Simulation summary

We ran r2SCAN on Fe at the Σ19 (116)[1-10] symmetric tilt grain boundary in bcc Mo (one solute atom per 0.61 nm²) (remark: not checked against measurements) and found that its ΔE_seg,FS from substitutional bulk Mo, solute in as-cleaved position, negative if bound is -0.92 eV.